Calculated properties

When CuMo3O10·H2O in Pnma is calculated with r2SCAN shifted to the HSE06 gap, the refractive index for 589 nm light polarised parallel to the a-axis is 2.18, the real part of the refractive index for E ∥ b at 589 nm is 2.10 and the refractive index n in the crystallographic c direction at λ = 589 nm is 2.13. We ran r2SCAN shifted to the HSE06 gap on RbDyMo2O8 in P-3m1 and found that its refractive index at 589 nm (E ⊥ c) is 1.80 and its refractive index n in the crystallographic c direction at λ = 589 nm is 1.85. When AgNiAuF6 in P-31c is calculated with r2SCAN+U shifted to the HSE06 gap, the refractive index at 589 nm (E ⊥ c) is 0.86 and the refractive index n in the crystallographic c direction at λ = 589 nm is 0.16. We ran r2SCAN shifted to the HSE06 gap on BaLaON in Pmc21 and found that its refractive index for 589 nm light polarised parallel to the a-axis is 2.51, its real part of the refractive index for E ∥ b at 589 nm is 2.30 and its refractive index n in the crystallographic c direction at λ = 589 nm is 2.28. We ran r2SCAN shifted to the HSE06 gap on Y3BiS6 in P21/m and found that its refractive index at 589 nm in a direction 38° from the a axis is 2.89, its real part of the refractive index for E ∥ b at 589 nm is 2.97 and its refractive index (589 nm, 19° from c) is 2.98. When C12H13BrO3 in P21 is calculated with r2SCAN+rVV10 shifted to the HSE06 gap, the refractive index (589 nm, 32° from c) is 1.72, the real part of the refractive index for E ∥ b at 589 nm is 1.78 and the refractive index at 589 nm in a direction 22° from the a axis is 1.79. We ran r2SCAN+U shifted to the HSE06 gap on Co3Mn3Sb2O16 in P1 and found that its refractive index (589 nm, 10° from c) is 2.43, its refractive index at 589 nm in a direction 52° from the a axis is 2.58 and its principal refractive index at 589 nm (21° from b) is 2.67. We ran r2SCAN shifted to the HSE06 gap on CaZnO2 in Pna21 and found that its refractive index for 589 nm light polarised parallel to the a-axis is 1.88, its real part of the refractive index for E ∥ b at 589 nm is 1.85 and its refractive index n in the crystallographic c direction at λ = 589 nm is 1.84. When Cs3Pb2Cl4F3 in Imm2 is calculated with r2SCAN+rVV10 shifted to the HSE06 gap, the refractive index for 589 nm light polarised parallel to the a-axis is 1.71, the real part of the refractive index for E ∥ b at 589 nm is 1.78 and the refractive index n in the crystallographic c direction at λ = 589 nm is 1.89. When LaAgP4O12 in P21/c is calculated with r2SCAN shifted to the HSE06 gap, the real part of the refractive index for E ∥ b at 589 nm is 1.64, the refractive index for 589 nm light polarised parallel to the a-axis is 1.65 and the index of refraction at 589 nm for light polarized perpendicular to the ab-plane is 1.67. We ran r2SCAN shifted to the HSE06 gap on Mg2ZnN2 in I4/mmm and found that its refractive index at 589 nm (E ⊥ c) is 2.55 and its refractive index n in the crystallographic c direction at λ = 589 nm is 2.92. We ran r2SCAN+U shifted to the HSE06 gap on NiSbF5 in P-1 and found that its refractive index at 589 nm in a direction 37° from the a axis is 1.60, its refractive index (589 nm, 30° from c) is 1.69 and its principal refractive index at 589 nm (46° from b) is 1.71. When Sc2O2Se in P-3m1 is calculated with r2SCAN shifted to the HSE06 gap, the refractive index at 589 nm (E ⊥ c) is 2.65 and the refractive index n in the crystallographic c direction at λ = 589 nm is 2.71. When Cs3AuTe2 in R-3c is calculated with r2SCAN+rVV10 shifted to the HSE06 gap, the refractive index at 589 nm (E ⊥ c) is 2.01 and the refractive index n in the crystallographic c direction at λ = 589 nm is 2.47. We ran r2SCAN+rVV10 shifted to the HSE06 gap on GeI2 in P63mc and found that its refractive index at 589 nm (E ⊥ c) is 3.18 and its refractive index n in the crystallographic c direction at λ = 589 nm is 2.95. We ran r2SCAN+rVV10 shifted to the HSE06 gap on YInSnCl6 in P312 and found that its refractive index at 589 nm (E ⊥ c) is 2.04 and its refractive index n in the crystallographic c direction at λ = 589 nm is 1.98. We ran r2SCAN+U shifted to the HSE06 gap on Ag6NiF8 in R-3 and found that its refractive index at 589 nm (E ⊥ c) is 1.91 and its refractive index n in the crystallographic c direction at λ = 589 nm is 1.97. When AgPbBrCl2 in P21/m is calculated with r2SCAN+rVV10 shifted to the HSE06 gap, the principal refractive index at 589 nm (axis nearly normal to the ab plane) is 2.18, the refractive index at 589 nm in a direction 6° from the a axis is 2.23 and the real part of the refractive index for E ∥ b at 589 nm is 2.24. We ran r2SCAN shifted to the HSE06 gap on Cs2AgZn(SCN)5 in Pmn21 and found that its refractive index for 589 nm light polarised parallel to the a-axis is 1.78, its real part of the refractive index for E ∥ b at 589 nm is 2.01 and its refractive index n in the crystallographic c direction at λ = 589 nm is 1.87. We ran r2SCAN+rVV10 shifted to the HSE06 gap on NbClF8 in Pcca and found that its refractive index for 589 nm light polarised parallel to the a-axis is 1.65, its real part of the refractive index for E ∥ b at 589 nm is 1.57 and its refractive index n in the crystallographic c direction at λ = 589 nm is 1.67. When Gd3(BO3)2F3 in C2/c is calculated with r2SCAN shifted to the HSE06 gap, the refractive index for 589 nm light polarised parallel to the a-axis is 1.72, the real part of the refractive index for E ∥ b at 589 nm is 1.73 and the index of refraction at 589 nm for light polarized perpendicular to the ab-plane is 1.75. We ran r2SCAN shifted to the HSE06 gap on DyY3V4O16 in C222 and found that its refractive index for 589 nm light polarised parallel to the a-axis is 2.20, its real part of the refractive index for E ∥ b at 589 nm is 2.01 and its refractive index n in the crystallographic c direction at λ = 589 nm is 2.01. We ran r2SCAN shifted to the HSE06 gap on Sr3IrO6 in R-3 and found that its refractive index at 589 nm (E ⊥ c) is 2.47 and its refractive index n in the crystallographic c direction at λ = 589 nm is 2.32. We ran r2SCAN+rVV10 shifted to the HSE06 gap on FrBrCl in I4/mmm and found that its refractive index at 589 nm (E ⊥ c) is 1.63 and its refractive index n in the crystallographic c direction at λ = 589 nm is 2.84. We ran r2SCAN shifted to the HSE06 gap on Ca2Cu(AsO4)2·2H2O in P21/c and found that its refractive index at 589 nm in a direction 32° from the a axis is 1.67, its real part of the refractive index for E ∥ b at 589 nm is 1.69 and its refractive index (589 nm, 52° from c) is 1.71. When LiMnIn2Cl5 in Cmc21 is calculated with r2SCAN+U+rVV10 shifted to the HSE06 gap, the refractive index for 589 nm light polarised parallel to the a-axis is 2.34, the real part of the refractive index for E ∥ b at 589 nm is 2.14 and the refractive index n in the crystallographic c direction at λ = 589 nm is 2.14. We ran r2SCAN+U shifted to the HSE06 gap on MgFeV(P2O7)2 in P1 and found that its principal refractive index at 589 nm (16° from b) is 1.70, its refractive index (589 nm, 26° from c) is 1.74 and its refractive index at 589 nm in a direction 33° from the a axis is 1.78. We ran r2SCAN shifted to the HSE06 gap on Au2ScO4 in C2/c and found that its refractive index (589 nm, 63° from c) is 3.48, its real part of the refractive index for E ∥ b at 589 nm is 3.10 and its refractive index at 589 nm in a direction 20° from the a axis is 2.72. When C24H20FeN10O2 in P-1 is calculated with r2SCAN+rVV10 shifted to the HSE06 gap, the refractive index (589 nm, 44° from c) is 1.90, the refractive index at 589 nm in a direction 44° from the a axis is 1.53 and the principal refractive index at 589 nm (51° from b) is 2.03. We ran r2SCAN shifted to the HSE06 gap on LiIn2AsO6 in R3 and found that its refractive index at 589 nm (E ⊥ c) is 1.96 and its refractive index n in the crystallographic c direction at λ = 589 nm is 1.92. We ran r2SCAN+rVV10 shifted to the HSE06 gap on C13H16O5 in C2 and found that its refractive index (589 nm, 35° from c) is 1.62, its real part of the refractive index for E ∥ b at 589 nm is 1.69 and its refractive index at 589 nm in a direction 24° from the a axis is 1.72. We ran r2SCAN+rVV10 shifted to the HSE06 gap on HgGe2I4 in R-3m and found that its refractive index at 589 nm (E ⊥ c) is 3.20 and its refractive index n in the crystallographic c direction at λ = 589 nm is 3.10.